Computed values

Au₃Re₃W₅Ti₄ (I4mm) was studied in r²SCAN, where its magnetic moment equals 0.00 μB/atom.
Mg₁₄GeTe₁₆ (I4̄2m) was studied in r2SCAN+rVV10, where its magnetic moment equals 0.00 μB/atom.
Within r2SCAN+D4, 1T-HfS2 (P-3m1) is found to have a magnetic moment of 0.00 μB/atom.
Ru₈Ag₈O₂₇ (Pm) was studied in r²SCAN, where its magnetic moment equals 0.03 μB/atom.
Within LDA, VCuSi (P4/nmm) is found to have a magnetic moment of 0.00 μB/atom.
Sc₃CuO₆ (R3̄) was studied in r²SCAN, where its magnetic moment equals 0.00 μB/atom.
AlScTeS₂ (C2/m) was studied in HSE06+D3, where its magnetic moment equals 0.00 μB/atom.
Within r²SCAN, cubic Laves phase Ir₂Yb is found to have a magnetic moment of 0.00 μB/atom.
Te4O9 (R-3) was studied in r2SCAN+rVV10, where its magnetic moment equals 0.00 μB/atom.
Hg₂Pd₅Sb (P4/mmm) was studied in r²SCAN, where its magnetic moment equals 0.00 μB/atom.
Within r²SCAN, TaAsO₄ (Pmna) is found to have a magnetic moment of 0.00 μB/atom.
Within GGA-PBEsol, InNiNd₂ (Cmcm) (remark: 4f moments left out) is found to have a magnetic moment of 0.00 μB/atom.
Within GGA-PBEsol, KYPt4 (R-3m) is found to have a magnetic moment of 0.00 μB/atom.
Within r²SCAN, Rb2LaPd5As2 (I4/mmm) is found to have a magnetic moment of 0.00 μB/atom.
Within GGA-PBEsol, WGaNa₃N₄ (Pnna) is found to have a magnetic moment of 0.00 μB/atom.
Within r²SCAN, NiPd2Si3 (Pnma) is found to have a magnetic moment of 0.00 μB/atom.
Bi₃K₄SbO₁₂ (R3) was studied in HSE, where its magnetic moment equals 0.00 μB/atom.
Sb2Te3 (C2/m) was studied in rev-vdW-DF2, where its magnetic moment equals 0.00 μB/atom.
Ga₅Th₂Cs (R3̄m) was studied in r2SCAN+rVV10, where its magnetic moment equals 0.00 μB/atom.
Within r²SCAN, MoMgCa₂O₆ (P1̄) is found to have a magnetic moment of 0.00 μB/atom.
sodium dichromate (P3̄) was studied in r2SCAN+rVV10, where its magnetic moment equals 0.00 μB/atom.
Within r²SCAN, Ti2Si3S (Cmcm) is found to have a magnetic moment of 0.00 μB/atom.
Within r²SCAN, Hg₅Zr₈C₆ (P2/m) is found to have a magnetic moment of 0.00 μB/atom.
Within r²SCAN, Ta₃CuBa₂O₁₀ (P4/mmm) is found to have a magnetic moment of 0.00 μB/atom.
Within r²SCAN, Ta₃Sc₄Pb₂N₆ (R3m) is found to have a magnetic moment of 0.00 μB/atom.
Os₅Hf₄Si (P4/mmm) was studied in r²SCAN, where its magnetic moment equals 0.00 μB/atom.
Within r2SCAN+rVV10, Mo₄HgCa₃O₁₆ (P4̄) is found to have a magnetic moment of 0.00 μB/atom.
La₃SrSb₄ (Cmmm) was studied in r2SCAN+rVV10, where its magnetic moment equals 0.00 μB/atom.
Within r2SCAN+rVV10, LiMg2GaTe4 (I-4) is found to have a magnetic moment of 0.00 μB/atom.
Within r2SCAN+rVV10, In₅LiSe₈ (F4̄3m) is found to have a magnetic moment of 0.00 μB/atom.
Within r²SCAN, Gd3Y5O12 (P1) (remark: the magnetic order is undecided) is found to have a magnetic moment of 0.35 μB/atom.
Li3Mn3O8 (C2/c) was studied in r²SCAN, where its magnetic moment equals 0.57 μB/atom.